Relaxed structures from a DFT study of O on N's site at the perfect basal screw dislocation in AlN (P63mc)

They can include metastable forms and reference structures, such as a clean host or a free molecule. Learned potentials proposed many of the starting structures, and made any amorphous part.

The defect in the dipole's cell (Al288N287O, charge -1), relaxed in r2SCAN:
576
Lattice="16.2484 -14.9327 1.5532 16.1962 14.9327 -1.5536 0 0 12.4276" pbc="T T T"
Al 10.128 7.749 -0.561
Al 20.939 7.742 -0.539
N 20.939 9.647 -0.494
N 20.965 4.662 -0.446
Al 11.94 5.276 -0.37
N 11.926 7.169 -0.419
N 17.321 7.176 -0.387
Al 15.528 7.764 -0.36
N 15.526 9.661 -0.358
Al 11.923 10.243 -0.424
Al 17.323 10.244 -0.369
N 15.536 4.689 -0.276
Al 17.332 5.279 -0.306
N 17.316 12.143 -0.299
Al 15.521 12.735 -0.265
N 11.924 2.187 -0.147
N 17.309 2.193 -0.104
Al 15.529 2.79 -0.115
Al 17.342 0.299 0.15
N 25.498 2.177 0.113
Al 29.041 2.786 0.13
N 15.554 -0.298 0.15
Al 11.958 0.287 0.17
N 3.769 2.192 0.185
Al 15.562 -2.194 0.295
N 20.987 -0.304 0.321
Al 23.658 2.617 0.261
N 11.965 -2.795 0.358
N 17.352 -2.786 0.35
N 10.197 -0.31 0.35
Al 10.176 -2.196 0.488
Al 20.973 -2.194 0.499
Al 7.44 2.783 0.534
Al 25.439 5.241 0.462
N 10.168 -5.266 0.584
N 7.437 4.676 0.609
Al 22.762 -4.688 0.733
N 23.663 4.57 0.701
N 22.754 -2.801 0.792
Al 22.789 0.302 0.804
Al 23.646 7.744 0.764
Al 6.534 -4.685 0.878
N 6.519 -2.784 0.931
N 26.381 -5.292 0.987
Al 9.224 5.262 0.978
N 20.027 7.146 1.032
N 9.213 7.158 0.978
Al 26.373 -2.2 1.118
Al 20.042 5.234 1.112
Al 12.83 7.762 1.14
N 12.83 9.655 1.134
Al 20.026 10.235 1.08
N 28.171 -2.796 1.221
Al 4.729 -2.211 1.15
N 12.844 4.683 1.209
N 14.625 7.175 1.194
Al 18.235 7.75 1.153
N 18.231 9.651 1.172
Al 14.623 10.248 1.198
N 26.375 -0.307 1.271
Al 6.477 0.316 1.291
N 9.175 2.181 1.25
N 18.236 4.685 1.251
Al 14.636 5.279 1.262
N 14.62 12.144 1.275
Al 18.221 12.729 1.26
N 4.716 -0.313 1.361
N 31.768 -0.299 1.429
Al 28.145 0.294 1.405
N 20.012 2.172 1.366
Al 12.837 2.789 1.392
Al 18.235 2.783 1.411
Al 1.11 0.295 1.451
N 14.621 2.194 1.456
N 14.643 -12.738 1.648
Al 18.238 -12.139 1.692
N 12.872 -0.303 1.74
N 18.245 -0.302 1.738
Al 14.652 0.295 1.682
N 28.113 2.196 1.667
N 18.256 -10.24 1.842
Al 14.66 -9.655 1.827
Al 20.036 0.294 1.793
Al 4.679 2.801 1.783
Al 26.294 2.781 1.758
N 12.869 -10.247 1.857
Al 20.047 -9.643 1.947
N 14.66 -7.758 1.908
Al 14.663 -4.681 1.925
N 14.661 -2.787 1.862
Al 12.869 -2.198 1.887
Al 18.259 -2.196 1.9
Al 9.221 0.267 1.896
N 6.431 2.165 1.947
Al 12.865 -7.168 1.954
Al 18.256 -7.161 1.954
N 12.87 -5.274 1.981
N 18.259 -5.269 1.961
N 20.046 -2.789 2.044
N 26.356 4.676 1.991
N 9.243 -7.776 2.088
N 20.049 -7.751 2.059
Al 9.249 -4.682 2.149
Al 20.057 -4.679 2.067
N 9.237 -2.78 2.081
Al 6.503 5.265 2.154
Al 23.668 -7.179 2.296
N 23.674 -5.282 2.307
Al 22.745 5.2 2.315
N 22.738 7.125 2.327
N 7.457 -5.281 2.4
Al 23.674 -2.224 2.386
N 23.689 -0.362 2.406
Al 25.471 -4.7 2.53
Al 7.453 -2.197 2.473
Al 10.128 7.752 2.549
N 25.469 -2.814 2.635
N 10.154 4.674 2.576
Al 20.943 7.732 2.56
N 20.943 9.64 2.609
N 3.817 -2.798 2.703
N 7.5 -0.304 2.695
N 20.952 4.652 2.679
Al 11.941 5.276 2.737
N 11.926 7.17 2.688
N 17.322 7.174 2.715
Al 15.528 7.763 2.744
N 15.527 9.66 2.747
Al 11.923 10.243 2.683
Al 17.324 10.244 2.734
Al 29.071 -2.197 2.797
Al 25.41 0.279 2.837
Al 10.15 2.789 2.793
N 15.534 4.688 2.829
Al 17.33 5.277 2.796
N 17.316 12.142 2.805
Al 15.522 12.735 2.84
N 29.075 -0.299 2.937
Al 20.839 2.762 2.916
N 2.02 -0.304 2.977
Al 3.802 0.302 2.965
Al 30.858 0.294 2.999
N 11.925 2.187 2.959
N 17.311 2.198 3.003
Al 15.528 2.79 2.988
O 22.413 1.974 3.066
N 17.337 -12.739 3.219
Al 15.547 -12.144 3.216
Al 29.042 2.79 3.224
N 15.556 -0.296 3.257
Al 11.958 0.287 3.276
Al 17.345 0.302 3.259
N 3.77 2.192 3.291
N 25.353 2.189 3.333
N 15.563 -10.246 3.365
Al 11.952 -9.66 3.428
Al 17.354 -9.648 3.402
Al 15.563 -2.192 3.402
N 20.956 -10.235 3.499
N 11.953 -7.758 3.506
N 17.355 -7.753 3.496
Al 15.561 -7.164 3.465
N 15.564 -5.27 3.479
Al 11.962 -4.688 3.538
Al 17.36 -4.675 3.506
N 11.963 -2.796 3.464
N 17.354 -2.782 3.46
N 10.197 -0.31 3.455
N 20.916 -0.331 3.453
Al 10.155 -7.174 3.631
Al 20.959 -7.162 3.635
N 20.963 -5.266 3.643
Al 10.175 -2.195 3.592
Al 20.948 -2.208 3.619
Al 7.441 2.784 3.641
Al 25.449 5.279 3.584
N 10.165 -5.273 3.682
N 7.438 4.676 3.716
N 22.75 -7.771 3.82
Al 22.76 -4.682 3.849
Al 22.667 0.277 3.832
N 22.741 -2.792 3.912
N 23.66 4.685 3.876
Al 23.644 7.753 3.864
Al 6.535 -4.685 3.98
N 6.52 -2.784 4.034
Al 23.639 2.811 3.992
N 26.381 -5.289 4.097
Al 9.224 5.263 4.085
N 9.213 7.158 4.085
N 20.021 7.172 4.136
Al 26.377 -2.196 4.221
Al 20.023 5.277 4.233
Al 12.83 7.764 4.247
N 12.831 9.657 4.241
Al 20.025 10.237 4.183
N 28.172 -2.795 4.327
Al 4.729 -2.21 4.254
N 12.844 4.684 4.316
N 14.626 7.177 4.3
Al 18.226 7.758 4.257
N 18.227 9.657 4.277
Al 14.624 10.249 4.303
N 26.39 -0.303 4.364
Al 6.477 0.317 4.398
N 9.175 2.18 4.356
N 18.223 4.701 4.361
Al 14.636 5.28 4.368
N 14.622 12.145 4.38
Al 18.221 12.73 4.365
N 4.717 -0.312 4.466
N 31.77 -0.298 4.533
Al 28.159 0.291 4.505
N 19.937 2.201 4.52
Al 12.837 2.79 4.499
Al 18.188 2.801 4.546
Al 1.113 0.295 4.556
N 14.622 2.197 4.563
N 14.642 -12.738 4.748
Al 18.239 -12.138 4.797
N 12.872 -0.301 4.845
Al 14.653 0.297 4.79
N 28.146 2.195 4.764
N 18.257 -10.24 4.947
Al 14.659 -9.652 4.929
N 18.231 -0.295 4.858
Al 20.009 0.321 4.933
Al 4.68 2.802 4.889
Al 26.37 2.807 4.869
N 12.867 -10.244 4.957
N 14.658 -7.755 5.012
Al 14.663 -4.679 5.03
N 14.661 -2.785 4.968
Al 12.869 -2.196 4.992
Al 18.255 -2.188 5.015
Al 9.221 0.267 5.003
Al 20.048 -9.641 5.054
Al 12.864 -7.165 5.054
Al 18.257 -7.157 5.061
N 12.869 -5.271 5.083
N 18.261 -5.263 5.069
N 6.431 2.166 5.053
N 26.383 4.704 5.093
N 9.247 -7.752 5.199
N 20.049 -7.749 5.167
Al 9.249 -4.678 5.25
Al 20.058 -4.666 5.185
N 9.238 -2.777 5.185
N 20.044 -2.773 5.177
Al 6.504 5.265 5.26
Al 23.669 -7.174 5.404
N 23.676 -5.279 5.415
N 22.728 7.197 5.439
N 7.457 -5.273 5.499
Al 23.672 -2.163 5.49
N 23.688 -0.277 5.464
Al 22.724 5.299 5.458
Al 25.467 -4.685 5.636
Al 7.453 -2.196 5.578
N 22.685 2.255 5.58
N 25.463 -2.793 5.738
N 10.153 4.674 5.683
Al 10.127 7.757 5.654
Al 20.93 7.759 5.675
N 20.935 9.66 5.719
N 3.817 -2.796 5.806
N 7.5 -0.304 5.801
N 20.937 4.732 5.789
Al 11.94 5.278 5.844
N 11.925 7.173 5.794
N 17.32 7.184 5.825
Al 11.923 10.247 5.789
Al 17.322 10.248 5.841
Al 29.074 -2.196 5.902
Al 25.436 0.305 5.919
Al 10.15 2.789 5.9
N 15.531 4.694 5.938
Al 17.325 5.289 5.911
Al 15.526 7.767 5.852
N 15.526 9.663 5.854
N 17.317 12.145 5.912
Al 15.522 12.736 5.947
N 29.082 -0.298 6.041
Al 20.943 2.821 5.971
N 2.021 -0.303 6.082
Al 3.803 0.302 6.071
Al 30.864 0.295 6.104
N 11.924 2.188 6.066
N 17.294 2.205 6.127
Al 15.518 2.796 6.104
N 17.339 -12.739 6.323
Al 15.551 -12.142 6.317
Al 29.066 2.796 6.328
N 15.551 -0.294 6.368
Al 11.958 0.287 6.383
Al 17.337 0.311 6.376
N 3.77 2.192 6.397
N 25.447 2.228 6.411
N 15.565 -10.243 6.467
Al 11.973 -9.641 6.533
Al 17.355 -9.646 6.506
Al 15.56 -2.189 6.511
N 20.956 -10.235 6.605
N 17.355 -7.751 6.601
N 11.962 -7.743 6.612
Al 15.561 -7.161 6.57
N 15.564 -5.267 6.585
Al 11.967 -4.68 6.643
Al 17.359 -4.671 6.613
N 11.967 -2.79 6.569
N 17.35 -2.778 6.57
N 10.197 -0.309 6.562
N 20.982 -0.247 6.553
Al 20.963 -7.159 6.742
Al 10.168 -7.145 6.733
N 20.972 -5.263 6.749
Al 10.176 -2.195 6.698
Al 20.981 -2.147 6.728
Al 7.441 2.783 6.749
Al 25.492 5.339 6.688
N 10.17 -5.252 6.785
N 7.438 4.676 6.822
N 22.751 -7.772 6.925
Al 23.718 2.946 6.878
Al 22.766 -4.66 6.952
N 22.757 -2.765 7.013
Al 22.732 0.509 6.954
N 23.712 4.813 6.965
Al 23.654 7.776 6.978
Al 6.534 -4.683 7.086
N 6.52 -2.781 7.139
N 26.38 -5.282 7.2
Al 9.223 5.263 7.191
N 9.213 7.159 7.19
Al 26.377 -2.187 7.324
N 20.016 7.189 7.253
N 12.831 9.658 7.347
Al 20.021 10.245 7.294
N 28.173 -2.792 7.432
Al 4.728 -2.21 7.361
N 12.842 4.685 7.423
Al 20.021 5.288 7.35
N 14.625 7.179 7.409
Al 12.829 7.765 7.354
Al 18.223 7.767 7.369
N 18.223 9.664 7.386
Al 14.623 10.25 7.411
N 26.393 -0.293 7.457
Al 6.477 0.316 7.505
N 9.175 2.18 7.464
N 18.225 4.707 7.47
Al 14.633 5.283 7.477
N 14.623 12.146 7.487
Al 18.219 12.732 7.474
N 4.716 -0.312 7.573
N 31.772 -0.298 7.64
Al 28.168 0.295 7.607
N 19.985 2.219 7.591
Al 12.832 2.791 7.607
Al 18.221 2.805 7.645
Al 1.114 0.296 7.663
N 14.614 2.198 7.674
N 14.657 -12.737 7.852
Al 18.24 -12.138 7.902
Al 14.649 0.299 7.899
N 28.178 2.198 7.866
Al 14.669 -9.648 8.035
N 12.87 -0.3 7.954
N 18.253 -0.288 7.96
Al 20.037 0.343 8.034
Al 4.678 2.801 7.997
Al 26.409 2.819 7.955
N 12.88 -10.238 8.06
N 18.257 -10.239 8.052
N 14.663 -7.752 8.119
Al 14.665 -4.677 8.137
N 14.661 -2.784 8.076
Al 12.869 -2.194 8.1
Al 18.264 -2.183 8.117
Al 9.22 0.265 8.11
Al 20.048 -9.641 8.159
Al 12.87 -7.157 8.162
Al 18.259 -7.156 8.166
N 12.87 -5.265 8.191
N 18.266 -5.261 8.173
N 6.43 2.165 8.161
N 26.404 4.716 8.19
N 20.05 -7.75 8.271
N 9.269 -7.705 8.302
Al 20.063 -4.659 8.283
N 9.24 -2.771 8.292
N 20.055 -2.762 8.266
N 22.716 2.282 8.291
Al 9.254 -4.671 8.359
Al 6.503 5.265 8.366
Al 23.669 -7.173 8.507
N 23.677 -5.277 8.515
Al 22.738 5.327 8.546
N 22.727 7.218 8.548
N 7.461 -5.254 8.611
Al 23.675 -2.139 8.596
N 23.703 -0.255 8.614
Al 25.467 -4.679 8.74
Al 7.452 -2.198 8.686
N 25.465 -2.788 8.842
N 10.153 4.674 8.79
Al 10.128 7.755 8.758
Al 20.929 7.768 8.786
N 20.933 9.667 8.829
N 3.815 -2.79 8.915
N 7.499 -0.304 8.909
N 20.962 4.722 8.892
N 11.925 7.172 8.901
N 17.318 7.184 8.934
Al 11.924 10.246 8.895
Al 29.074 -2.195 9.009
Al 25.452 0.306 9.022
Al 10.148 2.789 9.008
Al 21.027 2.798 9.045
N 15.531 4.693 9.045
Al 11.939 5.278 8.951
Al 17.325 5.287 9.018
Al 15.525 7.768 8.961
N 15.525 9.664 8.963
Al 17.321 10.249 8.952
N 17.315 12.146 9.022
N 29.084 -0.299 9.147
Al 15.52 12.737 9.057
N 2.018 -0.301 9.192
Al 3.801 0.301 9.179
Al 30.866 0.295 9.211
N 11.922 2.188 9.175
N 17.299 2.203 9.219
Al 15.523 2.795 9.206
N 17.344 -12.739 9.43
Al 15.558 -12.142 9.426
Al 29.077 2.796 9.438
N 15.555 -0.295 9.471
Al 11.957 0.287 9.491
Al 17.343 0.309 9.475
N 3.769 2.192 9.505
N 25.481 2.216 9.469
N 15.568 -10.242 9.576
Al 11.99 -9.634 9.641
Al 17.358 -9.646 9.613
Al 15.563 -2.191 9.616
N 20.955 -10.235 9.712
N 17.357 -7.751 9.707
N 11.971 -7.738 9.72
Al 15.563 -7.161 9.678
N 15.565 -5.268 9.692
Al 17.36 -4.674 9.717
N 11.967 -2.788 9.678
N 17.353 -2.782 9.67
N 10.196 -0.309 9.671
N 20.993 -0.272 9.658
Al 23.731 2.893 9.716
Al 20.961 -7.161 9.846
Al 10.178 -7.134 9.848
N 20.969 -5.266 9.85
Al 11.97 -4.677 9.753
Al 10.176 -2.196 9.808
Al 20.979 -2.168 9.826
Al 25.492 5.325 9.782
N 10.173 -5.244 9.898
Al 7.439 2.783 9.855
N 7.437 4.676 9.929
N 22.751 -7.771 10.03
N 23.72 4.762 10.019
Al 22.765 -4.671 10.05
N 22.756 -2.782 10.11
Al 23.654 7.764 10.091
Al 6.535 -4.682 10.198
N 6.52 -2.78 10.25
Al 22.752 0.369 10.172
N 26.381 -5.284 10.303
Al 9.223 5.262 10.298
N 9.214 7.158 10.297
Al 26.38 -2.191 10.43
Al 20.031 5.265 10.446
N 20.019 7.172 10.359
Al 20.022 10.242 10.405
N 28.176 -2.794 10.539
Al 4.728 -2.211 10.47
N 12.843 4.684 10.53
N 14.625 7.177 10.517
Al 12.83 7.763 10.461
Al 18.227 7.76 10.477
N 12.83 9.657 10.455
N 18.226 9.659 10.494
Al 14.622 10.25 10.519
N 26.404 -0.3 10.564
Al 6.476 0.315 10.612
N 9.173 2.18 10.572
N 18.229 4.699 10.574
Al 14.635 5.281 10.585
N 14.619 12.146 10.596
Al 18.219 12.731 10.582
N 4.715 -0.312 10.682
Al 28.171 0.296 10.714
N 19.957 2.176 10.664
Al 12.836 2.789 10.714
Al 18.218 2.797 10.739
N 31.767 -0.297 10.751
Al 1.11 0.295 10.773
N 14.62 2.196 10.779
N 14.665 -12.738 10.961
Al 18.238 -12.139 11.012
Al 14.652 0.297 11.003
N 22.658 2.242 11.034
N 28.178 2.196 10.965
Al 26.399 2.805 11.04
Al 14.672 -9.649 11.146
N 12.872 -0.301 11.061
N 18.242 -0.306 11.061
Al 20.022 0.311 11.119
Al 4.678 2.801 11.104
N 12.884 -10.238 11.171
N 18.256 -10.24 11.161
N 14.666 -7.753 11.227
Al 14.665 -4.679 11.245
N 14.662 -2.786 11.182
Al 12.87 -2.195 11.208
Al 18.26 -2.197 11.221
Al 9.22 0.266 11.218
Al 20.047 -9.643 11.266
Al 12.872 -7.16 11.274
Al 18.258 -7.159 11.274
N 12.871 -5.268 11.301
N 18.262 -5.266 11.28
N 6.43 2.165 11.268
N 26.39 4.699 11.294
N 20.049 -7.752 11.377
N 9.267 -7.716 11.405
Al 20.06 -4.672 11.386
N 9.239 -2.776 11.403
N 20.051 -2.779 11.365
Al 9.253 -4.678 11.473
Al 6.503 5.265 11.474
Al 23.668 -7.177 11.613
N 23.677 -5.281 11.621
Al 22.748 5.241 11.633
N 7.459 -5.264 11.724
Al 23.685 -2.206 11.697
N 23.729 -0.342 11.701
N 22.735 7.156 11.654
Al 25.474 -4.694 11.848
Al 7.453 -2.199 11.795
N 10.153 4.674 11.897
N 3.815 -2.793 12.025
N 25.478 -2.807 11.951
N 7.499 -0.305 12.017
Al 29.069 -2.195 12.119
Al 25.463 0.279 12.13
Al 21.04 2.728 12.077
Al 10.15 2.789 12.114
N 2.018 -0.302 12.299
N 29.07 -0.297 12.264
Al 3.801 0.301 12.286
Al 30.856 0.294 12.324
N 17.339 -12.739 12.541
Al 15.549 -12.144 12.541
N 15.565 -10.245 12.688
Al 17.355 -9.649 12.723
N 20.955 -10.235 12.82
Al 11.977 -9.646 12.751
N 17.356 -7.754 12.815
N 11.966 -7.748 12.828
Al 15.562 -7.164 12.787
N 15.563 -5.271 12.801
Al 17.359 -4.678 12.825
Al 11.965 -4.687 12.862
Al 10.166 -7.165 12.963
Al 20.96 -7.167 12.953
N 20.966 -5.273 12.957
N 22.752 -7.772 13.138
